w-AlN, aluminum–nitrogen divacancy (VAl–VN), charge -1, spin 1/2, about Cs symmetry, nucleus: Al with 3 N at 1.84 to 1.85 Å, with the most spin, mean of 2 alike
functional: HSE06
remark: the isotropic part lacks core polarization
smallest-magnitude principal value of the ²⁷Al hyperfine tensor: 91.1 MHz
intermediate-magnitude principal component of A(²⁷Al): 91.7 MHz
aluminum-27 A-tensor principal value with the largest magnitude: 141 MHz

α-Al2O3 (space group R-3c), F on O's site, charge 0, spin 1/2, about C2 symmetry, nucleus: Al with 5 O at 1.82 to 2.02 Å, with the most spin, mean of 2 alike
functional: HSE06
remark: this charge is never the stable one; the isotropic part lacks core polarization
smallest-magnitude principal value of the ²⁷Al hyperfine tensor: 568 MHz
intermediate-magnitude principal component of A(²⁷Al): 569 MHz
aluminum-27 A-tensor principal value with the largest magnitude: 637 MHz